ωB97M-V//ωB97X-D3(BJ) predicts that the dissociative (e,2e) reaction of gas-phase AlH(NH2)2 leading to neutral Al(NH2)2 and the H⁺ ion (remark: not checked against measurements) has a thermodynamic energy threshold E_thr at 0 K of 17.28 eV.

CCSD(T)//ωB97X-D3(BJ) gives the gas-phase dissociative ionization e⁻ + LuBr3 → LuBr2 + Br⁺ + 2 e⁻ (remark: not checked against measurements) a thermodynamic energy threshold E_thr at 0 K of 16.19 eV.

CCSD(T)//ωB97X-D3(BJ) gives the gas-phase ion-pair formation e⁻ + Ru(Me-amd) → Ru⁺ + Me-amd⁻ + e⁻ (Me-amd: N,N'-dimethylacetamidinato) (remark: not checked against measurements; a ground state's spin is unsure; an atom's spin-orbit lowering may be too small) a thermodynamic energy threshold E_thr at 0 K of 8.36 eV.

B2GP-PLYP-D3(BJ)//ωB97X-D3(BJ) predicts that the gas-phase dissociative ionization e⁻ + Ni(EtCp)2 → Ni(EtCp)⁺ + EtCp + 2 e⁻ (remark: not checked against measurements; a ground state's spin is unsure) has a thermodynamic energy threshold E_thr at 0 K of 10.27 eV.

ωB97M-V//ωB97X-D3(BJ) predicts that S⁻ formation via the gas-phase ion-pair process ZnS + e → S⁻ + Zn⁺ + e (remark: not checked against measurements) has a thermodynamic energy threshold E_thr at 0 K of 8.64 eV.

ωB97M-V//ωB97X-D3(BJ) predicts that the gas-phase DI channel e⁻ + MnH(CO)5 → 2e⁻ + Mn(CO)5⁺ + H (remark: not checked against measurements) has a thermodynamic energy threshold E_thr at 0 K of 9.96 eV.

r2SCAN-D4//ωB97X-D3(BJ) gives the gas-phase dissociative electron attachment e⁻ + ZnH(SMe) → ZnH + SMe⁻ (remark: not checked against measurements) a thermodynamic energy threshold E_thr at 0 K of 1.56 eV.

ωB97M-V//ωB97X-D3(BJ) predicts that the gas-phase dissociative electron attachment e⁻ + SiF2(NMe2) → SiF(NMe2) + F⁻ (remark: not checked against measurements) has a thermodynamic energy threshold E_thr at 0 K of 0.98 eV.